Computed values

orthorhombic CdHg2Zn3Te6 (#25) was studied in Stillinger-Weber (force field), where its mean atomic volume equals 31.0 Å^3/atom.

Cu-site Cr in cubic tricopper nitride (#221) (2.08% Cr substitution) was studied in LDA (remark: doubtful: the moment doesn't fit the electron count, so bands are partly filled on this k-mesh), where its calculated occupied-unoccupied gap equals 0.000 eV.